DFT results

Se2V, Ti replacing vanadium in a sheet, in-plane εxx = εyy = +1.6%, 1/12 substitution
functional: PBEsol
remark: not the ground state
substitution energy E_sub: -1.2 eV

MoO4Ta [P-6m2], Sb replacing Mo, on 1 of 4 sublattice sites
functional: PBE
remark: doubtful: it includes the strain energy of another functional's geometry
substitution energy E_sub: 5.6 eV

CGe5Si3Sn3 [P3m1], P replacing Ge (site 3 of 5), on 1 of 15 sublattice sites
functional: PBEsol
substitution energy E_sub: 0.5 eV

Ga2Sr [P6/mmm], Ca replacing Sr, on 1 of 8 sublattice sites
functional: vdW-DF2
remark: doubtful: it includes the strain energy of another functional's geometry
substitution energy E_sub: 0.3 eV